Compound & Symmetry & Theory & Result \\
\hline
tetragonal KLaRu2S6 & P4/mmm, tetragonal & GGA-PBE & electronic density of states near the Fermi level (within about 0.2 eV) 0.803 states/eV per atom \\
TaTe2 & P63/mmc & DFT-LDA & electronic density of states near the Fermi level (within about 0.2 eV) 0.921 states/eV per atom \\
cubic Ni2TiAl & Fm-3m, cubic & MS2 & electronic density of states near the Fermi level (within about 0.2 eV) 0.803 states/eV per atom; average Fermi velocity 3.160 10⁵ m/s \\
orthorhombic PtCo2Si6 & Immm, orthorhombic & WC & electronic density of states near the Fermi level (within about 0.2 eV) 0.300 states/eV per atom \\